* sulvanite-type copper vanadium telluride (space group #215): HSE06 theoretical least direct gap 1.34 eV
* (101)-oriented GaNiSn surface (space group #62), no spin: r2SCAN work function 4.40 eV
* Cs2Pb2O3 (space group I213): r2SCAN+rVV10 net magnetic moment 0.00 μB per atom
* CoCu2O4 (space group #227): HSE06 theoretical least direct gap 1.65 eV